Computed values

Calculations on O grain-boundary diffusion in the Σ = 11 (113)[1-10] symmetric tilt GB of FCC Ir with RPBE (remark: the same calculation in r2SCAN missed its lab check) yield a ΔE for moving the solute from its most stable bulk Ir site to the segregation site (negative = downhill) of -0.64 eV.

Calculations on the BF2-OSi(OH)3 + H3PO4 + H3O⁺ reaction in water (B-O cleavage, borosilicate glass cluster model) (3 more waters included explicitly, 1 mol dm⁻³ etchant with its components already associated, proceeds associatively) with r2SCAN-D4/SMD//B3LYP-D4 (remark: this method missed its lab check) yield a ΔGPC relative to isolated reactants (T = 25 °C) of -11.1 kJ mol⁻¹.

With HSE06-D3(BJ)//r2SCAN+rVV10, we obtain for the etch step (*O)SiF3 + HF(g) + NH3(g) → *OH + NH3(g) + SiF4(g) (HF breaking the last Si-O back bond, with NH3 as the proton's relay; once the site has reacted with 2 HF) on α-quartz SiO2(10-10) with 7.6 vicinal silanols per 100 Å² (computational cell spanning 1.31 nm² in the surface plane) (remark: r2SCAN+rVV10 missed its lab check on barriers; a better way to the gas may need less; a higher saddle may lie on the way; a proton is already shared or passed in the adsorbed state) a ΔE_overall (maximum of later-state minus earlier-state energy, incl. desorption) of 1.61 eV.

With r2SCAN+rVV10, we obtain for initially bare tetragonal SrTiO3(001), TiO2-ended, after replacing 14.9 O per nm² by S (simulation cell with a 1.21 nm² cross-section parallel to the surface) (remark: a rebuilt layer, which a real surface needn't reach) an avg. Bader partial charge prior to modification, surface Sr binding 4 added S of 1.62 e, a Q_Bader (mean, after modification) of surface Sr bonded to 4 added S of 1.60 e, an average initial length of the Sr–O back bonds left unbroken by the modification, for surface Sr atoms that bond to 4 added S of 2.712 Å and a mean bond distance from surface Sr carrying 4 added S to its back-bonded O neighbours, intact bonds, after modification of 2.719 Å.

With PBEsol on HSE06 geometries, we obtain for C on O's site next to Mg on Hf's site in monoclinic HfO2 [P21/c] (charge 0, spin 1, on the O site with 3 Hf at a mean 2.08 Å, about C1 symmetry, nucleus: Hf with 6 O at 2.03 to 2.28 Å and 1 C at 2.47 Å, 2.47 Å from the atom with the most spin) (remark: the ground state is unsure; the isotropic part lacks core polarization) an isotropic hyperfine coupling constant of ¹⁷⁷Hf of 47.9 MHz and a ¹⁷⁷Hf anisotropic hyperfine parameter b (A∥ = a + 2b) of 4.71 MHz.

With rev-vdW-DF2, we obtain for the reaction HCOOH* → HCO* + OH* on Rh(211) precovered with 5.6 Cl per nm² (1.07 nm² cell) (remark: the barrier may be too high, as the path starts above the reactants' lowest state; the layer rearranges into a higher form than its reference, and a lower one may exist) a r(C···O) of the scissile bond in the transition structure of 2.09 Å, a magnitude of the TS imaginary frequency with the slab atoms held fixed of 205 cm^-1, a net QTAIM charge on the adsorbate in the transition state of -0.50 e and a ZPE(TS) − ZPE(reactant state) of -0.08 eV.

Calculations on an O atom (bonded to 2 In and 1 Ga; 2.36 Å from the defect) at interstitial H (charge -1; as a hydroxyl; nearest metals Ga at 2.3 Å, In at 2.5 Å, In at 2.5 Å, In at 2.8 Å and Ga at 3.1 Å) in In-Ga-O in the amorphous phase (In:Ga at. ratio 1:2) with HSE06 on r2SCAN geometries (remark: such values missed their lab check; a learned potential made the glass; metals trap two of the electrons, and in HSE06 such forms are almost never as stable as charge +1; includes a lasting rearrangement of the glass) yield a ¹⁷O NMR quadrupolar coupling parameter C_Q of 5.02 MHz.

Calculations on the second intermediate in the aqueous cleavage of the Si-N bond of Si(SiH3)2(NH2)-NHSiH3 (a cluster model of silicon-rich nitride) by water (helped by H3PO4) (3 further explicit waters, etchant at 1 mol/L, associative path; at this point: adduct) with B3LYP-D4/C-PCM yield a d(Si–N) for the bond to the leaving group of 2.095 Å, a silicon–oxygen distance in the new bond of 1.678 Å and a ∠(new ligand–central atom–leaving group) of 86 deg.

Calculations on selenium-doped AlAs (F-43m) with a dopant concentration of 6.8×10²⁰ atoms/cm³ (3.12% of the arsenic replaced) (periodic dopants in charge state q = 0, undoped lattice parameters from r2SCAN, w/o SOC) with LAK on r2SCAN geometries (remark: not checked against measurements) yield a doping-induced shift of the lowest level of the split conduction band edge of -0.122 eV, a CB-edge spectral weight in the lowest split level of 32 %, an E(2nd-lowest split CBM level, doped) − E_CBM(undoped) of -0.003 eV and a spectral weight of the second-lowest CBM-derived level of 67 %.

Calculations on a Zn atom (with a share of the trapped electrons; neighbours O at 1.92, 2.00 and 2.16 Å; nearest metal In at 2.63 Å; 1.57 Å from the defect) at an O vacancy with one H 4.1 Å away (charge -1; as H on metal; the missing O was bonded to 2 In and 2 Zn; the metals nearest to the vacant site are Zn at 1.6 Å, In at 1.8 Å, In at 2.5 Å, In at 3.1 Å and Zn at 3.3 Å) in In-Zn-O in the amorphous phase (In:Zn at. ratio 1:1) with HSE06 ΔSCF on r2SCAN geometries (remark: not checked against measurements; a learned potential made the glass; metals trap two of the electrons, and in HSE06 such forms are almost never as stable as charge +1; without the cell's charged background, about 0.2 eV higher per unit of positive charge) yield a ΔEB(Zn 2p) with respect to the pristine-film Zn average of 0.17 eV.

Calculations on the reaction AlH2Cl* → AlHCl* + H* on Al/Cu-terminated η2-CuAl(001) (axes b < c < a) with optB88-vdW//rev-vdW-DF2 (remark: the same calculation in rev-vdW-DF2 missed its lab check) yield an Ea from the adsorbed reactant of 0.76 eV and a transition-state energy relative to the gas-phase reactant of -1.36 eV.

Calculations on N_P–V_P in zinc-blende indium phosphide (most stable configuration of each charge state) with DFT-HSE06 yield a (+3/+1) charge transition level above the VBM at -1.5% hydrostatic volume change of 0.155 eV, a (+3/+1) charge transition level above the VBM at +1.5% hydrostatic volume change of 0.383 eV, a defect level (+3/+1) above Ev with -2% biaxial strain in the (001) plane, in the energetically preferred orientation of 0.027 eV, a defect level (+3/+1) above Ev with +2% biaxial strain in the (001) plane, in the energetically preferred orientation of 0.270 eV, a CTL (+3/+1) from the valence band edge at -1% strain, [110] uniaxial loading, most favourable orientation of 0.158 eV and a CTL (+3/+1) from the valence band edge at +1% strain, [110] uniaxial loading, most favourable orientation of 0.270 eV.

Calculations on Mg at the Mo(110)/TaN(0001) coincidence interface with N-terminated WC-type TaN (A = 1.05 nm² per solute, coincidence lattice of 15:14 surface meshes, azimuthal rotation 0.4°, TaN strained by 1.4% and -0.7%) with DFT-PBEsol (remark: the same calculation in r2SCAN missed its lab check; an idealized interface, with no sites tried inside the TaN; the fracture surfaces are metastable) yield a Rice-Wang change in cleavage work per impurity atom (negative when embrittling), impurity left on the TaN side of the cleaved interface of -2.15 eV.

Calculations on Ge migration by the vacancy mechanism in RuTi [Pm-3m] (on Ti's site, paired with a vacancy of Ti) with optB86b-vdW on r2SCAN geometries (remark: not checked against measurements) yield a solute–vacancy binding energy (positive = attractive) of -0.01 eV.

With HSE06-D3(BJ)//r2SCAN+rVV10 with a ωB97M-V cluster correction, we obtain for the reaction N-SiH2(NMe2)* + NH3 → N-SiH2(NH2)* + HNMe2 (co-reactant's ligand exchange; following N-H* + SiH2(NMe2)2 → N-SiH2(NMe2)* + HNMe2; the grafted Si is bonded to one NH of the surface) on β-Si3N4(0001) slab with 6.0 NH2 and 6.0 NH surface sites per nm² (calculated in a cell of 1.50 square nanometers) (remark: not checked against measurements) an energy of adsorption of the unreacted species (exothermic taken as negative) of -0.27 eV, a reaction energy after byproduct desorption, relative to the separated reactants of 0.12 eV, a ΔE (separated reactants → adsorbed products, before desorption) of -0.12 eV and an E_des of the gas-phase product of 0.24 eV.

Calculations on the reaction Hf(CH3)2Cp2* + H* → Hf(CH3)Cp2* + CH4* on Hf/N-terminated HfN(100) with harmonic transition-state theory on r2SCAN+rVV10//rev-vdW-DF2 (remark: the same calculation in rev-vdW-DF2 missed its lab check on barriers; further bonds break past the saddle) yield a log₁₀(k_−1/s⁻¹), reverse step, per site with θ = 1 for each reacting adsorbate, T = 300 °C of -8.1.

Calculations on the gas-phase dissociative ionization e⁻ + YCl2(SMe) → YCl2 + SMe⁺ (rearranged) + 2 e⁻ with CCSD(T)//ωB97X-D3(BJ) (remark: not checked against measurements) yield a thermodynamic threshold (T = 0 K) of 11.65 eV.

Calculations on Li on Zn's site next to interstitial F in InGaZnO4 [P2/m] (with its cations ordered, net spin 4 μB at charge +2 and 3 μB at charge +1) with DFT-HSE06 (remark: the same atoms are lower as another defect; such values missed their lab check) yield an effective vibrational energy ħΩ of the charge +2 state along the +2/+1 configuration coordinate of 24 meV, a Franck–Condon energy EFC in final charge state +1, from the ground-state geometry of initial charge state +2 of 1.28 eV, a Huang–Rhys factor S for relaxation in charge state +1 from the geometry of charge state +2 of 35 and an effective vibrational energy ħΩ of the charge +1 state along the +2/+1 configuration coordinate of 32 meV.

Calculations on a Ga atom (bonded to 4 O; 3.43 Å from the defect) at two interstitial H from a split H2 (charge 0; as one H on metal and a hydroxyl; the metals nearest to either H are Zn at 1.7 Å, Zn at 1.8 Å, Ga at 2.3 Å, Zn at 2.5 Å and In at 2.7 Å) in amorphous In-Ga-Zn-O (In:Ga:Zn = 1:3:6) with HSE06 on r2SCAN geometries (remark: such values missed their lab check; a learned potential made the glass; the sign means little, as η is near 1) yield a ⁷¹Ga NMR quadrupolar coupling parameter C_Q of -13.0 MHz.

Calculations on vacancy-assisted In migration in tetragonal Ti2CN [I41/amd, #141] (ordered alloy, substitutional on the Ti site, paired with a Ti vacancy) with optB86b-vdW on r2SCAN geometries (remark: the same calculation in r2SCAN missed its lab check) yield a diffusion activation energy at constant vacancy concentration of 4.12 eV.

With ωB97X-D3(BJ), we obtain for the gas-phase pre-insertion complex of Ta(CH3)3Cl2 and SiCl2 leading to Ta(SiCl2CH3)(CH3)2Cl2 (spin-zero state) an entropy minus the summed entropies of the isolated reactants, all at 1 bar and 298 K of -170.8 J/(mol K), a Ta–Cl bond length (additional bond between the reactants) of 2.86 Å, a Mayer bond order of the extra tantalum–chlorine bond connecting the two reactant fragments of 0.29, a Cl–Si bond length (additional bond between the reactants) of 2.44 Å, a Mayer bond order of the extra chlorine–silicon bond connecting the two reactant fragments of 0.52 and a Hirshfeld partial charge summed over the first reactant's atoms of 0.08 e.

With ωB97M-V/SMD//B3LYP-D4, we obtain for the aqueous cleavage of the Si-C bond of SiF3-CH2OH (a cluster model of a low-k film, as made or after a plasma) by HF2⁻ (3 further explicit waters, etchant at 1 mol/L, associative path) (remark: this method missed its lab check) an electronic energy ΔE of the prereaction complex referenced to the free reactants of -29.4 kJ mol⁻¹, an electronic energy of the first intermediate (adduct) relative to the separated reactants of -93.3 kJ mol⁻¹, a second-TS electronic energy referenced to the separated reactants, Si-F forms and H transfer of -70.1 kJ mol⁻¹, an electronic energy of the second intermediate (adduct) relative to the isolated reactants of -92.0 kJ mol⁻¹, a ΔEel(TS3, Si–C cleavage + H transfer) vs. separated reactants of 10.6 kJ mol⁻¹ and an E_elec(PC) rel. to isolated reactants of -195.1 kJ mol⁻¹.

Calculations on an O atom (bonded to 3 In; 2.82 Å from the defect) at interstitial H (charge -1; as H on metal; nearest metals In at 1.8 Å, In at 1.9 Å, Zn at 2.2 Å, Zn at 3.5 Å and In at 3.5 Å) in In-Zn-O in the amorphous phase (In:Zn at. ratio 5:1) with LAK on r2SCAN geometries (remark: such values missed their lab check; a learned potential made the glass; usually not the lowest form at this charge) yield a ¹⁷O NMR quadrupolar coupling parameter C_Q of 3.23 MHz.

Calculations on Ir on Si's site in zinc-blende SiGe [F-43m] (an ordered alloy, charge 0, spin 1/2, about C3v symmetry, nucleus: Si with 4 Ge at 2.40 Å, 7.78 Å from the atom with the most spin, mean of 3 alike) with DFT-HSE06 yield an integrated spin magnetization in the atom's Voronoi volume of 0.010 electrons, a Ns↑ − Ns↓ in the atom's PAW sphere of 0.001 electrons and a PAW-sphere p spin population of the atom of 0.004 electrons.